DFT results

crystal  space group  case  theory  result
ScSbO4  Cmmm  +1.6% uniaxial deformation along [010]  GGA-PBEsol  lowest ω_opt(Γ) (< 0 if imaginary) 116.9 cm⁻¹; mean κ_lat (T = 300 K) 27.25 W/m-K; average κL at 300 K (isotopically pure) 27.38 W/m-K
Sr2CdSb2  Cmc21  +1% uniaxial strain along [001], other dimensions held  GGA-PBEsol  lowest ω_opt(Γ) (< 0 if imaginary) 50.68 cm⁻¹
NaPtO6I  P312  -  r2SCAN meta-GGA  lowest ω_opt(Γ) (< 0 if imaginary) 167.1 cm⁻¹; mean clamped-ion dielectric constant 4.221; isotropically averaged refractive index n(λ → ∞) 2.054; optical birefringence (extraordinary minus ordinary) -0.608
LaIrAl3  I4mm  lattice parameters set to LaIrGa3 values  SevenNet-0 (machine-learned potential)  lowest ω_opt(Γ) (< 0 if imaginary) 62.20 cm⁻¹